Calculated properties

crystal  system  method  remark  result
bare Pt(111)  one impact of a neutral 6.8 eV Xe atom, incident at 30° from the normal, on a line that passes 1.11 Å from Pt at the top and 1.77 Å from Pt at the top, slab at 0 K, depths below the host's highest atom, negative above it  r2SCAN molecular dynamics  one trajectory, not a mean  depth of the incident particle at 159.7 fs -1.83 Å; depth of the incident particle at 201.7 fs -2.37 Å; depth of the incident particle at 237.7 fs -2.89 Å; depth of the incident particle at 309.7 fs -3.93 Å; depth of the incident particle at 345.7 fs -4.43 Å
clean W(100)  one impact of a neutral 25 eV He atom, incidence along the surface normal, impact parameters of 1.65 Å and 1.80 Å with respect to two first-layer W atoms, surface temperature 0 K, depth counted downward from the top host atom  r2SCAN molecular dynamics  one trajectory, not a mean  depth of the incident particle at 0.4 fs -3.07 Å; depth of the incident particle at 2.3 fs -2.42 Å; depth of the incident particle at 4.1 fs -1.77 Å; depth of the incident particle at 6.1 fs -1.12 Å; depth of the incident particle at 8 fs -0.48 Å; depth of the incident particle at 10.1 fs 0.17 Å
clean Cu(111)  one impact of a neutral 25 eV Ar atom, incidence along the surface normal, impact parameters of 1.39 Å and 1.43 Å with respect to two first-layer Cu atoms, surface temperature 0 K, depth counted downward from the top host atom  r2SCAN molecular dynamics  one trajectory, not a mean  depth of the incident particle at 1.2 fs -3.72 Å; depth of the incident particle at 7.1 fs -3.07 Å; depth of the incident particle at 13 fs -2.42 Å; depth of the incident particle at 19.1 fs -1.77 Å; depth of the incident particle at 25.5 fs -1.13 Å; depth of the incident particle at 30.1 fs -0.76 Å
rearranged form of amorphous SiO2 with F  one impact of a neutral 35 eV Ar atom, perpendicular impact on a slab at 0 K, lateral offsets of 0.56 Å from F lying 1.4 Å below the uppermost host atom and 0.92 Å from Si lying 2.3 Å below it, depth negative above that atom  r2SCAN molecular dynamics  one trajectory, not a mean; a learned potential made the glass  depth of the incident particle at 37.8 fs 1.23 Å; depth of the incident particle at 53.8 fs 1.42 Å; depth of the incident particle at 122.9 fs 1.06 Å; depth of the incident particle at 211.4 fs 0.23 Å; depth of the incident particle at 327.9 fs -0.90 Å; depth of the incident particle at 453.9 fs -2.42 Å
Br-terminated Si(100)-(2×1) (one Br per dimer atom)  one impact of a neutral 25 eV Ar atom, incident along the normal, on a line that passes 0.93 Å from Br 2.1 Å above the top and 0.70 Å from Si at the top, slab at 0 K, depths below the host's highest atom, negative above it  r2SCAN molecular dynamics  one trajectory, not a mean  depth of the incident particle at 1.2 fs -5.82 Å; depth of the incident particle at 7.1 fs -5.17 Å; depth of the incident particle at 13 fs -4.52 Å; depth of the incident particle at 19.2 fs -3.88 Å; depth of the incident particle at 26.8 fs -3.27 Å; depth of the incident particle at 28.6 fs -3.17 Å
graphite (0001) substrate  one impact of a neutral 42 eV Ar atom, incidence along the surface normal, impact parameters of 0.70 Å and 0.72 Å with respect to two first-layer C atoms, surface temperature 0 K, depth counted downward from the top host atom  r2SCAN molecular dynamics  one trajectory, not a mean  depth of the incident particle at 63.3 fs -0.18 Å; depth of the incident particle at 84.9 fs -0.81 Å; depth of the incident particle at 97.4 fs -1.44 Å; depth of the incident particle at 108.5 fs -2.07 Å; depth of the incident particle at 119.3 fs -2.68 Å; depth of the incident particle at 130.5 fs -3.33 Å
pristine monoclinic HfO2(-111)  one impact of a neutral 50 eV Ne atom, incident along the normal, aimed at a point 0.1 Å from the highest Hf atom, on a line that passes 1.69 Å from O at the top and 0.10 Å from Hf 0.9 Å below the top, slab at 0 K, depths below the host's highest atom, negative above it  r2SCAN molecular dynamics  the pseudopotentials make the closest collision's repulsion too high; one trajectory, not a mean  depth of the incident particle at 19 fs -0.70 Å; depth of the incident particle at 22.8 fs -1.34 Å; depth of the incident particle at 26.5 fs -1.98 Å; depth of the incident particle at 30.2 fs -2.62 Å
1L-MoS2  one impact of a neutral 25 eV Ar atom, normal impact on a slab at 0 K, aimed 0.1 Å off center in the widest gap between top atoms, with top S atoms 1.73 and 1.87 Å off the incident axis, signed depth from the topmost host atom, negative outward  r2SCAN molecular dynamics  one trajectory, not a mean  depth of the incident particle at 80.6 fs 0.59 Å; depth of the incident particle at 164.8 fs 0.62 Å; depth of the incident particle at 261.8 fs -0.71 Å; depth of the incident particle at 307.9 fs -2.52 Å; depth of the incident particle at 334.2 fs -3.72 Å
a-Si3N4 with F and NH (rearranged structure)  one impact of a neutral 50 eV Ar atom, incident along the normal, on a line that passes 1.77 Å from H 0.7 Å above the top and 1.30 Å from N at the top, slab at 0 K, depths below the host's highest atom, negative above it  r2SCAN molecular dynamics  one trajectory, not a mean; a learned potential made the glass  depth of the incident particle at 25 fs 0.19 Å; depth of the incident particle at 33.1 fs 0.55 Å; depth of the incident particle at 58.3 fs 0.79 Å; depth of the incident particle at 100.8 fs 0.25 Å; depth of the incident particle at 157.3 fs -1.52 Å; depth of the incident particle at 190.2 fs -2.72 Å
Cl:Si0.5Ge0.5(100)-2×1 with one terminal Cl on each of the two atoms of every dimer  one impact of a neutral 25 eV Ar atom, θ = 0° from the surface normal, impact parameter b = 1.58 Å (Cl, height 1.9 Å) and 1.82 Å (Si, depth 2.5 Å), T_slab = 0 K, depth = 0 at the topmost host atom, negative above  r2SCAN molecular dynamics  one trajectory, not a mean  depth of the incident particle at 1.2 fs -5.21 Å; depth of the incident particle at 7.1 fs -4.56 Å; depth of the incident particle at 13 fs -3.91 Å; depth of the incident particle at 19.1 fs -3.26 Å; depth of the incident particle at 24.4 fs -2.75 Å; depth of the incident particle at 25.8 fs -2.62 Å